First-principles data

- orthorhombic KCdF3 (#62), (010) surface, F-terminated, with Cd beneath, from the bulk band edges: DFT-HSE06 electron affinity 2.41 eV
- Rb3GePSe7 (P-1), I on Se's site, site 2i at 0.47 0.48 0.7, in the growth that favours it most: r2SCAN+rVV10 with HSE06 band edges formation energy (charge +1, Fermi level at VBM) 0.33 eV, formation energy (charge 0, Fermi level at VBM) 1.36 eV, formation energy (charge -1, Fermi level at VBM) 2.69 eV
- tetragonal Sc2Ti2GeSi (#99), neutral silicon vacancy, Si-rich: DFT-r2SCAN energy of formation 3.47 eV
- ZrV0.75Mn0.25P (#62), random mixed crystal: DFT-r2SCAN average magnitude of the local Zr spin moment (atomic spheres) 0.06 μB, average magnitude of the local V spin moment (atomic spheres) 0.58 μB, average magnitude of the local Mn spin moment (atomic spheres) 2.97 μB
- hexagonal ScGaO3 (#185), (21-30) surface, terminated by a half layer of O, with 0.5 Ga (out of ScGaO), a half layer of O, ScGa0.5O2 (out of ScGaO3) and ScGaO3 beneath, from the bulk band edges: DFT-r2SCAN ionisation energy 6.66 eV
- triclinic Mn2FeWO6 (#1), (001) surface, Fe-terminated, with 3 O beneath and, on the other side, Mn-terminated, with 3 O beneath: r2SCAN+U surface energy averaged over both terminations 0.67 J m⁻², lowest empty surface level below the bottom of the conduction band 0.16 eV, half the trace of the mean surface stress tensor (tensile positive) -1.7 N/m
- InAl2As3 (Cc), O on As's site, site 4a at 0.14 0.09 0.39, in the growth that favours it most: r2SCAN+rVV10 with HSE06 band edges formation energy (charge +1, Fermi level at VBM) 1.82 eV, formation energy (charge 0, Fermi level at VBM) 2.80 eV, formation energy (charge -1, Fermi level at VBM) 3.53 eV, formation energy (charge -2, Fermi level at VBM) 5.82 eV, formation energy (charge -3, Fermi level at VBM) 8.10 eV
- triclinic C8H18Cu3N12O6S2 (#2), (1-10) surface, terminated by H (out of HN), with a half layer of H, N (out of HN) and H beneath, from the bulk band edges: DFT-HSE06 ionisation energy 6.25 eV
- cubic Mg3Si6P8 (#212), substitutional arsenic on the phosphorus site, 8c position, (x, y, z) = (0.35, 0.35, 0.35), growth chemical potentials minimizing the defect's E_form: r2SCAN with HSE06 band edges formation energy (charge 0, Fermi level at VBM) 0.05 eV, formation energy (charge -2, Fermi level at VBM) 5.92 eV
- triclinic Rb2In2(Te4O10)(TeO3)2 (#2), self-trapped hole (STH): DFT-r2SCAN polaron stabilization energy 0.61 eV, level energy relative to the VBM (E − E_VBM) 1.64 eV, structural distortion energy ΔE_dist 1.03 eV, activation energy for hopping 0.28 eV
- tetragonal Sr2GaNbO6 (#87), strontium vacancy: r2SCAN with HSE06 band edges (remark: further charges may be stable) emission linewidth at 300 K for electron capture by the -1 charge state 0.67 eV
- monoclinic Cd2Sn2SbP3 (#5), phosphorus antisite on the antimony site, growth conditions giving the lowest defect formation energy: r2SCAN+rVV10 with HSE06 band edges (remark: Its formation energy is below zero at every Fermi level, so either the crystal takes up this defect in bulk, or a competing phase that would limit it isn't listed) defect formation enthalpy with the Fermi energy at midgap -0.12 eV
- orthorhombic KLi2BO3 (#62), (010) surface, Li-terminated, with O beneath: DFT-r2SCAN E_surf 0.47 J m⁻²
- SrHfO3 (Cmcm), (010) surface, ending in O over Hf2O2 and, on the other side, ending in Sr2O2 over O: DFT-r2SCAN surface energy averaged over both terminations 1.33 J m⁻², filled surface-state position with respect to the VB maximum 0.84 eV, half the trace of the mean surface stress tensor (tensile positive) 1.6 N/m
- triclinic CuSeO4·5H2O (#2), (001) surface, terminated by a half layer of Cu, with O beneath, from the bulk band edges: r2SCAN+rVV10 ionisation energy 6.51 eV
- rhombohedral NaErS2 (#166), erbium antisite on the sodium site: DFT-HSE06 (remark: further charges may be stable; 4f levels left out) double donor level (+2/+1) above Ev 3.05 eV, double donor level (+2/+1) below Ec 0.20 eV, donor level (+1/0) above Ev 3.20 eV, donor level (+1/0) below Ec 0.05 eV
- corundum-type In2O3 (#167), substitutional zirconium on the indium site, growth conditions giving the lowest defect formation energy: r2SCAN with HSE06 band edges (remark: Its formation energy is below zero at every Fermi level, so either the crystal takes up this defect in bulk, or a competing phase that would limit it isn't listed) defect formation enthalpy with the Fermi energy at midgap -1.54 eV
- Ge0.933Cd0.067Te (#160), random mixed crystal: r2SCAN+rVV10 (remark: The semilocal gap was 0.08 eV narrower at other k-points than at the end members' valleys, so the gap is too wide by about that) average volume per atom 27.2 Å^3/atom
- orthorhombic BaAu2P4 (#70), barium vacancy migration, ion charge: 2, path: the easiest: r2SCAN on a learned potential's paths activation energy for migration 2.73 eV
- orthorhombic Cs2WO4 (#62), (001) surface, Cs-terminated, with 2 O beneath, from the bulk band edges: DFT-HSE06 electron affinity 0.06 eV
- SnTa2O6 (C2/c), interstitial O: r2SCAN with HSE06 band edges (remark: further charges may be stable) transition level (0/-2) above Ev 1.58 eV, transition level (0/-2) below Ec 1.45 eV
- tetragonal BaPr2MnS5 (#140), (001) surface, terminated by a half layer of S, with Pr2S beneath, from the bulk band edges: DFT-HSE06 (remark: 4f levels left out) ionisation energy 6.60 eV
- tetragonal ErZn12 (#139), (110) surface, terminated by 2 Zn, with 2 Zn and 2 Zn beneath and, on the other side, terminated by 2 Zn, with 2 Zn and ErZn2 beneath: DFT-r2SCAN surface energy averaged over both terminations 1.33 J m⁻², half the trace of the mean surface stress tensor (tensile positive) 1.9 N/m
- tetragonal Ba2TeSe2 (#139), substitutional iodine on the selenium site, growth conditions giving the lowest defect formation energy: r2SCAN+rVV10 with HSE06 band edges formation energy (charge +1, Fermi level at VBM) 0.23 eV, formation energy (charge 0, Fermi level at VBM) 1.30 eV, formation energy (charge -1, Fermi level at VBM) 2.97 eV
- orthorhombic In2GeS4 (#62), indium vacancy, 4c position, (x, y, z) = (0.12, 0.25, 0.64), growth chemical potentials minimizing the defect's E_form: r2SCAN with HSE06 band edges defect formation enthalpy with the Fermi energy at midgap 1.60 eV
- tetragonal BaZn2P2 (#139), (101) surface, P-terminated, with Zn beneath: DFT-r2SCAN change in distance of the outermost P atoms from the slab midplane on relaxation -0.03 Å
- skutterudite CoAs3 (#204), substitutional oxygen on the arsenic site, growth conditions giving the lowest defect formation energy: r2SCAN with HSE06 band edges (remark: further charges may be stable) formation energy (charge +1, Fermi level at VBM) 2.33 eV, formation energy (charge 0, Fermi level at VBM) 2.02 eV, formation energy (charge -1, Fermi level at VBM) 2.48 eV
- trigonal CdZn4S5 (#156), cadmium vacancy, Wyckoff 1a (0, 0, 0.21), at the chemical potential limit that most favors the defect: r2SCAN with HSE06 band edges (remark: further charges may be stable) formation energy (charge +2, Fermi level at VBM) 1.38 eV, formation energy (charge 0, Fermi level at VBM) 1.64 eV, formation energy (charge -1, Fermi level at VBM) 2.07 eV, formation energy (charge -2, Fermi level at VBM) 3.21 eV
- CsV(SO4)2 (P-3), (0001) surface, ending in half a plane of Cs over O, from the bulk band edges: r2SCAN+U ionisation energy 4.10 eV
- cubic TaH2 (#225), (111) surface, H-terminated, with Ta beneath: DFT-r2SCAN isotropic surface stress f (tensile positive) 4.1 N/m
- Zn2Ge2AsP3 (C2), (11-1) surface, ending in ZnGeP2 over ZnGeAsP, from the bulk band edges: DFT-r2SCAN electron affinity 4.04 eV
- orthorhombic BaV2O6 (#21), oxygen vacancy, Wyckoff position 8l (0.17, 0.0, 0.7): r2SCAN with HSE06 band edges (remark: further charges may be stable) zero-phonon energy for hole capture at a centre of charge +1 2.93 eV, Franck–Condon shift for hole capture at charge +1 0.99 eV, ⟨ħω⟩ (h⁺ capture, initial q = +1) 92 meV, HR factor S, lower limit (h⁺ capture, charge state +1) 10.8, classical hole capture barrier (q = +1) 0.95 eV, peak photon energy emitted if hole capture by the +1 charge state is radiative 1.94 eV